Calculated properties

When CrMnB8(100) (C2/m) (thickness t = 10.8 Å) is calculated with GGA-PBE, the mean distance to the nearest neighbour is 1.783 Å, the distance between the film's outermost nuclei is 9.848 Å and the shortest distance between two atoms is 1.626 Å.